First-principles data

amorphous In-Ga-Zn oxide (In:Ga:Zn = 4:2:3), In atom (bonded to 5 O; 3.20 Å from the defect) at an O vacancy with one H 3.7 Å away (charge -1; as H on metal; the missing O was bonded to 1 In, 1 Ga and 2 Zn; the metals nearest to the vacant site are Zn at 1.6 Å, In at 2.0 Å, In at 2.2 Å, Zn at 2.3 Å and Ga at 3.0 Å); r2SCAN meta-GGA (remark: not checked against measurements; a learned potential made the glass; it may ionize in a larger cell; metals trap two of the electrons, and in HSE06 such forms are almost never as stable as charge +1; without the cell's charged background, about 0.2 eV higher per unit of positive charge; with the core hole its sign may differ); initial-state In 1s core-level shift (CLS) from the mean In binding energy in the defect-free film: 0.27 eV; initial-state ΔBE(In 1s) vs. the same atom without the defect: -0.35 eV
In-Ga-Zn oxide (amorphous, 3:2:1 metal atomic ratio), Ga atom (bonded to 4 O at 1.81 to 1.87 Å) (the lower in coupling of 2 such), pristine structure from quench run 5; HSE06 on r2SCAN geometries (remark: such values missed their lab check; a learned potential made the glass); ⁷¹Ga quadrupolar coupling constant C_Q: 6.8 MHz
gas-phase protolytic ligand exchange between GaF₃ and CH₃CH(CH₃)OH forming Ga(CH₃CH(CH₃)O)F₂ and HF; r2SCAN-D4//ωB97X-D3(BJ); ΔH_rxn at 298 K: 10.8 kJ/mol
bare Co(0001), C atom (bonded to 2 O and C, and to Co of the surface) of intact adsorbed CF3COOH, coverage 1.19 per nm²; r2SCAN ΔSCF on r2SCAN+rVV10 geometries (remark: its lab check passed, but had no case like this); C 1s core-level binding energy relative to E_F (calibrated against one experimental peak): 286.34 eV
intermediate in the aqueous cleavage of the Zr-O bond of Zr(OH)3-OZr(OH)3 (a cluster model of ZrO2) by NH2OH (by its O), 3 further explicit waters, etchant at 1 mol/L, a path on which the metal first binds the new group; at this point: with the bond whole and a new group other than water on the metal; B3LYP-D4/C-PCM; Zr(central)–O(leaving) bond length: 2.166 Å
homogeneous gas reaction in which RuCl₂(CO)₂ oxidatively adds CH₃OH to afford RuH(CH₃O)Cl₂(CO)₂; ωB97M-V//ωB97X-D3(BJ) (remark: this method missed its lab check on transition metals' reaction enthalpies); ΔH_rxn at 298 K: 91.8 kJ/mol; Gibbs free energy change for the reaction at 100 °C and 1 bar: 154.0 kJ/mol; Gibbs free energy change for the reaction at 200 °C and 1 bar: 170.5 kJ/mol; Gibbs free energy change for the reaction at 300 °C and 1 bar: 186.8 kJ/mol; Gibbs free energy change for the reaction at 400 °C and 1 bar: 202.8 kJ/mol
o-hafnium oxide (Pca2₁), Y–Y defect pair (Y_Hf–Y_Hf), charge -1, spin 1/2, about C1 symmetry, nucleus: O with 3 Hf at 2.05 to 2.28 Å, 2.37 Å from the atom with the most spin; HSE06 hybrid DFT (remark: this charge is never the stable one; the electron may be partly the host's own); l = 1 component of the spin population in the atom's PAW sphere: 0.220 electrons
hexagonal zirconium diboride (P6/mmm), Os incorporated on the B sublattice (Os_B); PBEsol on r2SCAN geometries (remark: not checked against measurements; may not be converged with the cell's size); Os impurity formation energy, referenced to bulk Os and bulk B: 6.68 eV
otherwise H-covered Ge(110), reaction SiH2CH3* + H* → SiH2* + CH4(g) (elimination from an adsorbed fragment; the group's CH3 leaves with the other site's H) at two bonded surface atoms (Ge-SiH2CH3 and Ge-H), 1.36 nm² cell; HSE06-D3(BJ)//r2SCAN+rVV10 (remark: not checked against measurements); best-site reaction energy, products separated: 1.43 eV
HfF4(100) with one added HfF4 unit, reaction Hf* + 4 F* + 3 Si(CH3)3(OCH3)(g) → HfF(OCH3)3(g) + 3 SiF(CH3)3(g) at the added Hf atom (originally bonded to 6 F), 1.52 nm² cell; RPBE//r2SCAN+rVV10 (remark: r2SCAN+rVV10 missed its lab check on which materials etch); overall reaction energy, normalised to the number of atoms removed: -0.49 eV
zinc-blende SiGe (F-43m), F–B defect pair (Fᵢ–B_Si), an ordered alloy, charge -1, spin 1/2, about C3v symmetry, nucleus: Si with 4 Ge at 2.36 to 2.40 Å, 2.36 Å from the atom with the most spin, mean of 3 alike; HSE06 hybrid DFT (remark: this charge is never the stable one; probably depends on the cell's size; the isotropic part lacks core polarization); eigenvalue of A(²⁹Si) closest to zero: -69.3 MHz; ²⁹Si hyperfine parameter A_2 (principal values ordered by magnitude): -69.6 MHz; ²⁹Si HF tensor principal value A_ii (largest in magnitude): -76.4 MHz
indium phosphide, interstitial Na atom (Naᵢ), charge state +1; r2SCAN + T-matrix (remark: not checked against measurements; the defect's scattering is probably a little low; a charged defect's resonance can depend on the cell's size); lowest resonant phonon-scattering frequency, sharp or broad, from the scattering phase shifts: 2.4 THz
In-Zn-O in the amorphous phase (In:Zn at. ratio 1:2), Zn atom (bonded to 4 O at 1.95 to 1.99 Å), pristine structure from quench run 4; HSE06 on r2SCAN geometries (remark: such values missed their lab check; a learned potential made the glass); ⁶⁷Zn quadrupolar coupling constant C_Q: 8.2 MHz
the third transition state in the aqueous cleavage of the Si-O bond of Si(OH)3-OC2H5 (a cluster model of deposited SiO2) by water (helped by H3PO4), 3 further explicit waters, etchant at 1 mol/L, associative path; at this point: Si-O breaks; ωB97M-V/SMD//B3LYP-D4; WBI of the Si–O bond to the leaving group: 0.22; IAO partial charge of the central Si: 1.90 e; IAO charge on the leaving O: -0.58 e
TaN (P-62m), Ag on N's site; r2SCAN meta-GGA (remark: not checked against measurements; may not be converged with the cell's size); heat of solution of silver (references: bulk Ag, N₂): 10.69 eV
clean Cu(111) + 9.1 N/nm², recoil ejection of N from the surface, nitrogen at the very top of the slab, attached through 3 N–Cu bonds, recoiling perpendicularly outward, 0 K, 0.66 nm² cell; r2SCAN molecular dynamics (remark: this method missed its lab check on differences between elements' cohesive energies; from the kinematics of one elastic head-on hit from behind, so not a sputtering threshold); E_min for He ions to deliver the threshold recoil: 8.10 eV; E_min for Ne ions to deliver the threshold recoil: 5.79 eV; E_min for Ar ions to deliver the threshold recoil: 7.28 eV; E_min for Kr ions to deliver the threshold recoil: 11.4 eV; E_min for Xe ions to deliver the threshold recoil: 16.1 eV; incident e⁻ energy at the onset of ejection by direct momentum transfer: 34.6 keV
beta-silicon nitride (P6₃/m), C–C defect pair (C_Si–C_Si), total spin moment of 0 μB in the 0 charge state and 1 μB in the -1 charge state, with a metastable structure in the 0 charge state; DD-r2SCAN (remark: one charge is never the lowest (negative U); the pair isn't bound at some charges; such barriers missed their lab check, and real ones can be far lower); activation barrier for capture of an electron at charge 0, Marcus model: 1.74 eV; ΔE_b for hole capture, q = -1 (classical, from potential energy curves along the configuration coordinate): 1.55 eV; Marcus barrier for hole capture in charge state -1: 1.45 eV
initially bare CoSi2(111), ending in a Si-Co-Si trilayer, after adsorbing 0.9 I per nm², reaction 1/2 I2(g) → I(surface), 1.10 nm² cell; RPBE//r2SCAN+rVV10 (remark: not checked against measurements); ΔE_r averaged over coverage from 0 to this value: -1.01 eV
In-Ga-Zn oxide (amorphous, 1:4:1 metal atomic ratio), Ga atom (bonded to 5 O at 1.88 to 1.98 Å), pristine structure from quench run 3; r2SCAN meta-GGA (remark: such values missed their lab check; a learned potential made the glass); ⁷¹Ga quadrupolar coupling constant C_Q: -10.8 MHz; electric-field-gradient (EFG) asymmetry η: 0.67
α-cristobalite SiO₂(101) with a single-silanol density of 4.9 nm⁻², reaction La-O-H* + SiH(NMe2)3 → La-O-SiH(NMe2)2* + HNMe2 (next cycle's ligand exchange; following O-H* + LaCp3 → O-La(C5H5)2* + CpH and then O-La(C5H5)2* + H2O → O-La(C5H5)(OH)* + CpH and then O-La(C5H5)(OH)* + H2O → O-La(OH)2* + CpH; the grafted La is bonded to two O and two OH of the surface), simulation box cross-sectional area: 1.63 nm2; HSE06-D3(BJ)//r2SCAN+rVV10 (remark: the reference surface relaxed to a lower form; the starting fragment isn't quite the equation's); calculated thin-slab band gap including surface states before the reaction: 6.65 eV; highest occupied level of the slab relative to the vacuum level before the reaction: -7.89 eV; lowest unoccupied energy level of the starting slab with respect to vacuum: -1.24 eV; calculated gap between the highest occupied and lowest unoccupied levels of the reacted thin slab (surface states included, any gaseous product removed): 5.38 eV; post-reaction HOMO level of the slab relative to E_vac (any gaseous by-product removed): -6.02 eV; E_LUMO − E_vac of the slab after reaction, with any gaseous byproduct removed: -0.64 eV
IrSi (Pnma), He trapped at a vacancy of Si, He next to 6 Ir and 2 Si; r2SCAN meta-GGA; minimum He-Ir distance: 2.20 Å; minimum He-Si distance: 2.85 Å; off-center displacement of He from the vacancy at the nearest ideal Si site: 0.42 Å
clean In0.5Ga0.5As(110), reaction Ga(CH3)3(g) → Ga(CH3)2* + CH3* (dissociative adsorption; Ga(CH3)2 goes to the As atom and CH3 to the Ga atom) at two bonded surface atoms (bare Ga and bare As), 1.46 nm² cell; rev-vdW-DF2//r2SCAN+rVV10 (remark: not checked against measurements; one random arrangement of the alloy); adsorption energy before reaction (negative if bound): -0.80 eV; E(product) − E(separated reactants): -1.08 eV
the reaction Ru(cymene)(tmm)* → Ru(CH2C(CH)CH2)(cymene)* + H* on Ru(0001) precovered with 7.5 NH per nm², 1.59 nm² cell, cymene: p-cymene, tmm: trimethylenemethane; optB88-vdW//rev-vdW-DF2 (remark: the same calculation in rev-vdW-DF2 missed its lab check on clean surfaces' barriers; the layer has a lower arrangement that the search missed); forward barrier E_a,fwd, referenced to the adsorbed reactant: 1.01 eV
OH-covered Si(111), one OH per surface Si, after OH→F exchange of 2.6 groups per nm², reaction OH(surface) + HF(g) → F(surface) + H2O(g), periodic surface cell, 1.15 nm² in area; rev-vdW-DF2//r2SCAN+rVV10 (remark: r2SCAN+rVV10 missed its lab check on metals); ΔE_r averaged over coverage from 0 to this value: -0.30 eV; avg. reaction energy, initial coverage 0.9 nm⁻², final coverage as stated: -0.30 eV